At the HLE17 level, La2PdZnAs2O2 (P-4m2) (+1.6% biaxial strain in the (110) plane) shows a density of states N(E) averaged over approximately E_F ± 0.2 eV of 0.519 states/eV per atom.
At the hybrid DFT (HSE06) level, Ti8Pd (No. 139) shows a density of states N(E) averaged over approximately E_F ± 0.2 eV of 1.188 states/eV per atom.
At the DFT (r2SCAN) level, Mn2OSe (I-42d) (on the lattice of Zn2OSe) shows a density of states N(E) averaged over approximately E_F ± 0.2 eV of 0.094 states/eV per atom, a spin polarization ratio near the Fermi energy of 23.42 % and a largest atomic spin magnetic moment of 4.100 μ_B.
According to vdW-DF-cx, Sc2RuPt (No. 123) has a density of states N(E) averaged over approximately E_F ± 0.2 eV of 0.258 states/eV per atom.
According to DFT (PBEsol), NiSi2 (Pnnm) (on the lattice of PtSi2) has a density of states N(E) averaged over approximately E_F ± 0.2 eV of 0.410 states/eV per atom.
At the DFT (r2SCAN) level, Nb2MoCu (No. 123) shows a density of states N(E) averaged over approximately E_F ± 0.2 eV of 0.801 states/eV per atom, an average v_F of 3.505 10⁵ m/s, a ħω_p (directional average) of 5.334 eV, a bare in-plane plasma frequency ω_p,ab of 5.177 eV, a c-axis Drude plasma frequency of 5.636 eV and a (ρλ)_avg over directions of 8.490 10⁻¹⁶ Ω m².
At the hybrid DFT (HSE06) level, ZnAgIn (No. 129) (on the lattice of AuAgIn) shows a density of states N(E) averaged over approximately E_F ± 0.2 eV of 0.226 states/eV per atom.
At the SCAN+rVV10 level, TiVW (I4mm) shows a density of states N(E) averaged over approximately E_F ± 0.2 eV of 1.408 states/eV per atom and an average v_F of 3.178 10⁵ m/s.
At the WC level, PdCuAl2 (No. 123) (on the lattice of PdCuZn2) shows a density of states N(E) averaged over approximately E_F ± 0.2 eV of 0.226 states/eV per atom and an average v_F of 11.00 10⁵ m/s.
At the SCAN level, Sc2ZnAl3 (No. 166) shows a density of states N(E) averaged over approximately E_F ± 0.2 eV of 0.658 states/eV per atom.
At the hybrid DFT (HSE06) level, BaYNi2Si2 (No. 99) (remark: doubtful: it relaxed to a cell whose proportions differ from the given one's by over 8%) shows a density of states N(E) averaged over approximately E_F ± 0.2 eV of 0.562 states/eV per atom, a modulus of rigidity (Hill average) of 20.68 GPa, a Hill Young's modulus E_H of 50.08 GPa, an elastic stiffness coefficient c11 of 123.9 GPa, an elastic stiffness coefficient c12 of 20.19 GPa and an elastic stiffness coefficient c13 of 25.65 GPa.
According to DFT (r2SCAN), Ta2W2Nb (No. 107) has a density of states N(E) averaged over approximately E_F ± 0.2 eV of 0.855 states/eV per atom.
At the DFT (r2SCAN) level, CuAl4 (No. 166) shows a density of states N(E) averaged over approximately E_F ± 0.2 eV of 0.356 states/eV per atom.
According to DFT (PBEsol), Pt2PdGe (No. 69) (remark: doubtful: the average over energy may be far from the value at the Fermi level itself, and can even change the other way) has a density of states N(E) averaged over approximately E_F ± 0.2 eV of 0.216 states/eV per atom.
According to MS2, BaPtBiO6 (No. 149) (-1% uniaxial strain along [11-20]) has a density of states N(E) averaged over approximately E_F ± 0.2 eV of 0.879 states/eV per atom.
According to DFT (r2SCAN), CaF2-type iron disilicide (+3.6% biaxial strain in the (001) plane) has a density of states N(E) averaged over approximately E_F ± 0.2 eV of 0.816 states/eV per atom, an average v_F of 4.303 10⁵ m/s, a ΔE vs. the undeformed cell of 15.31 meV atom⁻¹ and an average in-plane stress (tensile positive) of 6.369 GPa.